Computed values

4H-SiC (space group P63mc), Ti on Si's site next to interstitial C, 4H polytype, charge -1, Cs symmetry by PBEsol at r2SCAN's lattice -> C-C bond distance at the defect site 1.384 Å
monoclinic Ga2O3, complex of C incorporated on the O sublattice and C incorporated on the O sublattice, charge +1, at a 3-fold site of O, Ci symmetry by DFT-r2SCAN -> C-C bond distance at the defect site 1.303 Å, net μ_spin 1 μB